{"compound": "germanium (Ge)", "system": "substitutional Co (Co(Ge)), at the measured lattice, charge -1, spin 1, about C3v symmetry, nucleus: Ge with 4 Ge at 2.44 to 2.46 Å, 3.98 Å from the atom with the most spin, mean of 6 alike", "method": "DFT-HSE06", "remark": "sensitive to the k-mesh; the isotropic part lacks core polarization", "germanium-73 hyperfine tensor eigenvalue closest to zero [MHz]": -5.78, "intermediate-magnitude principal value of the ⁷³Ge hyperfine tensor [MHz]": -5.96, "principal ⁷³Ge HFCC of greatest magnitude [MHz]": -6.91}